Calculated properties

DFT-r2SCAN gives PbScO2F (space group P4mm, no. 99) an oxygen electric field gradient (V_zz) of 2.58 ×10²¹ V/m², a η of the EFG at O of 0.85, a modulus of the oxygen nuclear quadrupole coupling e²Qq/h of 1.60 MHz, a frequency of the uppermost O NQR line of 0.433 MHz, a fluorine electric field gradient (V_zz) of 4.14 ×10²¹ V/m² and a η of the EFG at F of 0.00. DFT-r2SCAN predicts that La2CoCu3 (space group Pmm2, no. 25) has a cobalt electric field gradient (V_zz) of 2.82 ×10²¹ V/m², a η of the EFG at Co of 0.86, a modulus of the cobalt nuclear quadrupole coupling e²Qq/h of 28.6 MHz and a frequency of the uppermost Co NQR line of 5.64 MHz. DFT-r2SCAN gives Ti6RhSb2 (space group P-62m, no. 189) a rhodium electric field gradient (V_zz) of 19.5 ×10²¹ V/m², a η of the EFG at Rh of 0.00, an antimony electric field gradient (V_zz) of 5.98 ×10²¹ V/m², a η of the EFG at Sb of 0.00, a modulus of the antimony nuclear quadrupole coupling e²Qq/h of 78.5 MHz and a frequency of the uppermost Sb NQR line of 23.6 MHz. DFT-r2SCAN gives Mo2CrFe3 (space group R-3m, no. 166) a molybdenum electric field gradient (V_zz) of 0.82 ×10²¹ V/m², a η of the EFG at Mo of 0.00, a modulus of the molybdenum nuclear quadrupole coupling e²Qq/h of 0.435 MHz, a frequency of the uppermost Mo NQR line of 0.130 MHz, a chromium electric field gradient (V_zz) of -0.83 ×10²¹ V/m² and a η of the EFG at Cr of 0.00. DFT-r2SCAN predicts that WRu3 (space group I4/mmm) has a tungsten electric field gradient (V_zz) of -4.69 ×10²¹ V/m² and a η of the EFG at W of 0.00. DFT-r2SCAN gives La3ScNi8 (space group R3m, no. 160) a scandium electric field gradient (V_zz) of -0.22 ×10²¹ V/m², a η of the EFG at Sc of 0.00, a modulus of the scandium nuclear quadrupole coupling e²Qq/h of 1.19 MHz and a frequency of the uppermost Sc NQR line of 0.255 MHz. r2SCAN+rVV10 predicts that La2AgGaTe5 (space group Cmc2_1, no. 36) has a silver electric field gradient (V_zz) of 2.47 ×10²¹ V/m², a η of the EFG at Ag of 0.32, a gallium electric field gradient (V_zz) of -2.18 ×10²¹ V/m², a η of the EFG at Ga of 0.66, a modulus of the gallium nuclear quadrupole coupling e²Qq/h of 9.00 MHz and a frequency of the uppermost Ga NQR line of 4.81 MHz. DFT-r2SCAN gives Cs4EuMg3F12 (space group R-3m) a europium electric field gradient (V_zz) of 2.85 ×10²¹ V/m², a η of the EFG at Eu of 0.00, a modulus of the europium nuclear quadrupole coupling e²Qq/h of 62.1 MHz and a frequency of the uppermost Eu NQR line of 18.6 MHz. DFT-r2SCAN gives Ta3Nb2V (space group C2/m, no. 12) a vanadium electric field gradient (V_zz) of 0.32 ×10²¹ V/m², a η of the EFG at V of 0.96, a modulus of the vanadium nuclear quadrupole coupling e²Qq/h of 0.404 MHz and a frequency of the uppermost V NQR line of 0.078 MHz. DFT-r2SCAN predicts that Pb2MgWO6 (space group Pnma) has a lead electric field gradient (V_zz) of -19.5 ×10²¹ V/m², a η of the EFG at Pb of 0.37, a magnesium electric field gradient (V_zz) of 0.99 ×10²¹ V/m², a η of the EFG at Mg of 0.32, a modulus of the magnesium nuclear quadrupole coupling e²Qq/h of 4.78 MHz and a frequency of the uppermost Mg NQR line of 1.40 MHz. DFT-r2SCAN gives LiOsF6 (space group R-3, no. 148) a lithium electric field gradient (V_zz) of -0.013 ×10²¹ V/m², a η of the EFG at Li of 0.00, a modulus of the lithium nuclear quadrupole coupling e²Qq/h of 0.013 MHz, a frequency of the uppermost Li NQR line of 0.006 MHz, a fluorine electric field gradient (V_zz) of 14.4 ×10²¹ V/m² and a η of the EFG at F of 0.06. DFT-r2SCAN gives RbNa6Hg4 (space group P-6m2, no. 187) a rubidium electric field gradient (V_zz) of 0.63 ×10²¹ V/m², a η of the EFG at Rb of 0.00, a modulus of the rubidium nuclear quadrupole coupling e²Qq/h of 2.04 MHz and a frequency of the uppermost Rb NQR line of 1.02 MHz.